r2SCAN run on C6 Cs2 Fe1 N6 Ni1 (No. 225) finished: mean Bader basin volume V_Bader of Cs = 38.1 Å3, mean Bader basin volume V_Bader of Ni = 8.5 Å3, mean Bader basin volume V_Bader of Fe = 7.8 Å3, mean Bader basin volume V_Bader of C = 10.1 Å3, mean Bader basin volume V_Bader of N = 18.8 Å3
r2SCAN run on Mg2In3Ga (Pmm2) finished: imaginary part of the interband dielectric function at 0.5 eV = 137, imaginary part of the interband dielectric function at 0.75 eV = 71, imaginary part of the interband dielectric function at 1 eV = 35, imaginary part of the interband dielectric function at 1.25 eV = 27, imaginary part of the interband dielectric function at 1.5 eV = 19, imaginary part of the interband dielectric function at 2 eV = 14
r2SCAN run on La6 O12 Os1 (No. 148) finished: 5d orbital population per La atom (occupied states) = 1.1, VBM-referenced center of mass of the occupied La 5d partial DOS = -2.98 eV, 4f orbital population per La atom (occupied states) = 0.2, VBM-referenced center of mass of the occupied La 4f partial DOS = -2.04 eV, 5d orbital population per Os atom (occupied states) = 5.0, VBM-referenced center of mass of the occupied Os 5d partial DOS = -4.95 eV
r2SCAN run on B2 Cl4 (No. 61) finished: r²SCAN energy gap without spin-orbit interaction = 3.16 eV